First-principles data

With r2SCAN+rVV10, we obtain for Ge1 Se6 Sn2 (C2/m, No. 12) (remark: doubtful: the gap is so narrow that the bands may be inverted) an average electron effective mass of 0.23 m_e.
With RPBE, we obtain for the (0001) facet of α-quartz SiO<sub>2</sub> (slab thickness = 5.4 Å) a computed energy band gap of 3.70 eV. Experiment gives bulk SiO2 (quartz, P3121) a band gap of 9.0 eV (approximate).
Calculations on the (001) facet of fcc Ni (slab thickness = 10.5 Å) with PBE yield a surface formation energy of 2.19 J/m². When Ni (Fm-3m) is measured, the mean surface energy is 1.73 J/m².
Calculations on the (11-20) surface of Ga2PAs (R3m) (3.9 Å film) with LDA yield a VBM depth below vacuum of 5.54 eV.
Calculations on substitutional Sb on the Te site (Sb<sub>Te</sub>) in Nb1 Se2 Te2 W1 (P-6m2, No. 187) (12.5% Sb-doped) with PBE+D3(BJ) yield a DOS near E<sub>F</sub> (about ±0.4 eV) of 0.438 states/eV per atom.
Calculations on Sb substituting for Te (site 3 of 3) in Hf2SeTe3 (P3m1) (1 in 12) with rVV10 yield a DOS near E<sub>F</sub> (about ±0.4 eV) of 0.412 states/eV per atom.
Calculations on a (11-20)-oriented slab of Ga1 In1 Li3 (approximately 9 Å thick, with Cd on the outermost In sites) with RPBE yield a DOS near E<sub>F</sub> (about ±0.2 eV) of 0.370 states/eV per atom.
Calculations on tetragonal rutile SnO<sub>2</sub> with PBEsol yield a formation energy from the elements of -1.77 eV per atom. Measurements on SnO2 (P42/mnm) find a formation enthalpy of -138.8 kcal/mol (rutile).
With PBE, we obtain for a (10-11)-oriented slab of Zr (approximately 10 Å thick, with Hf on the outermost Zr sites) a DOS near E<sub>F</sub> (about ±0.2 eV) of 1.431 states/eV per atom.
With PBEsol, we obtain for Hf1 N3 Ti2 (I4/mmm, No. 139) a bulk modulus K of 286 GPa.
Calculations on ordered Al<sub>0.375</sub>In<sub>0.375</sub>Ga<sub>0.25</sub>P<sub>0.75</sub>As<sub>0.25</sub> (P1, No. 1) with PBEsol yield a computed energy band gap of 1.06 eV.
With PBE, we obtain for the (010) facet of Hf2 N5 Nb1 Ti2 (Imm2, No. 44) (slab thickness = 6.6 Å) a computed energy band gap of 0.00 eV.
Calculations on the (0001) facet of Ba1 Pb3 (R-3m, No. 166) (slab thickness = 14.2 Å) with LDA yield a mean nearest-neighbour (NN) spacing of 3.325 Å, a film thickness (nucleus to nucleus) of 11.02 Å and a closest atom–atom distance of 3.174 Å.
With PET-OMat-S+D3(BJ) (machine-learned potential), we obtain for Bi substituting for As (next to 1 Al and 3 Ga) in Ga2AlAs3 (Cm) (under -1% of biaxial strain in the (001) plane, 1 in 15) a substitution energy of 1.35 eV.
With PBEsol, we obtain for substitutional Zn on the Ga site (Zn<sub>Ga</sub>) (next to 3 As and 1 P) in ordered In<sub>0.75</sub>Ga<sub>0.25</sub>P<sub>0.125</sub>As<sub>0.875</sub> (Pm, No. 6) (sublattice concentration 1/4) a substitution energy of 0.69 eV.
Calculations on a neutral Tl-on-In antisite (site 2 of 2) in TlInN2 (P3m1) (32-atom cell, from the pure elements) with PBEsol yield an energy of formation of 1.69 eV.
Calculations on Ag1 Al4 Co1 (R-3m, No. 166) with r²SCAN yield a DOS near E<sub>F</sub> (about ±0.2 eV) of 0.490 states/eV per atom.
Calculations on the (110) facet of B2 AuMg (Pm-3m, No. 221) (slab thickness = 9.2 Å) with PBE+D3 (remark: doubtful: it includes the strain energy of another functional's geometry) yield a surface formation energy of 1.53 J/m².
With PBEsol, we obtain for a (100)-oriented slab of Fe2 Ni3 (thickness ≈ 7 Å, indexed as {211} in the underlying cubic cell, Pd substituted for the outermost Fe) a magnetic moment per atom of 1.00 Bohr magnetons per atom.
Calculations on the neutral Ge vacancy (V<sub>Ge</sub>) (next to 4 Si) in ordered Ge<sub>0.6</sub>Si<sub>0.4</sub> (R-3m, No. 166) (Ge-rich environment, 30 atoms per supercell) with LDA (remark: doubtful: it includes the strain energy of another functional's geometry) yield an energy of formation of 3.46 eV.
With PBEsol, we obtain for a neutral B vacancy in AlBN2 (P3m1) (under -1% of biaxial strain in the (0001) plane, 36-atom cell) (remark: doubtful: the moment doesn't fit the electron count, so bands are partly filled on this k-mesh) a total spin magnetic moment of the cell of 1.202 μ_B and a maximum spin magnetic moment on a single atom of 0.184 μ_B.
Calculations on ordered K<sub>1.5</sub>Na<sub>0.5</sub>TeO<sub>3</sub> (P-3, No. 147) with LDA yield an average electron effective mass of 1.17 m_e.
Calculations on the (10-10) facet of 2H-AlP (slab thickness = 16.7 Å) with optB88-vdW yield an EA of 4.04 eV.
Calculations on a neutral W-on-S antisite defect (W<sub>S</sub>) (site 2 of 6) in Mo1 S6 W2 (Cm, No. 8) (36 atoms per supercell, pure elements as reference) with rVV10 yield an energy of formation of 6.02 eV.
Calculations on substitutional Hg on the Ga site (Hg<sub>Ga</sub>) (site 1 of 5) in Ga5 In1 N6 (P3m1, No. 156) (sublattice concentration 1/15) with r²SCAN (remark: doubtful) yield a total spin magnetic moment of the cell of 0.349 μ_B and a maximum spin magnetic moment on a single atom of 0.052 μ_B.
Calculations on a two-dimensional structure of Hf1 Se1 Te1 (P-3m1, No. 164) (1 monolayer) with PBE+D3(BJ) (remark: doubtful) yield a WF of 4.78 eV.
Calculations on the (010) facet of C1 N1 Nb1 W1 (Cm, No. 8) (slab thickness = 8.7 Å) with CHGNet 0.3.0 (machine-learned potential) yield a surface formation energy of 1.70 J/m².
Calculations on substitutional Zn on the Ga site (Zn<sub>Ga</sub>) (site 2 of 4) in Ga4 N3 P1 (P3m1, No. 156) (sublattice concentration 1/16) with LDA yield a DOS near E<sub>F</sub> (about ±0.4 eV) of 0.053 states/eV per atom.
Calculations on substitutional N on the O site (N<sub>O</sub>) (3-fold site) in monoclinic HfO<sub>2</sub> (12.5% N-doped) with PBEsol (remark: doubtful) yield a maximum spin magnetic moment on a single atom of 0.488 μ_B.
Calculations on YMnAs2 (P4/nmm) with PBEsol yield a DOS near E<sub>F</sub> (about ±0.2 eV) of 0.442 states/eV per atom, a spin polarization ratio near the Fermi energy of 1.45 % and a maximum spin magnetic moment on a single atom of 1.907 μ_B.
Calculations on Bi1 Sb3 Se3 Te3 (Pm, No. 6) with r2SCAN+D3(BJ) (remark: doubtful: the gap is so narrow that the bands may be inverted) yield a reciprocal of the direction-averaged inverse hole effective mass of 0.170 m_e.
With revPBE, we obtain for a neutral Se-on-S antisite defect (Se<sub>S</sub>) (site 1 of 3) in a sheet of ordered SnS<sub>1.5</sub>Se<sub>0.5</sub> (36 atoms per supercell, pure elements as reference) (remark: doubtful: it includes the strain energy of another functional's geometry) an energy of formation of 0.06 eV.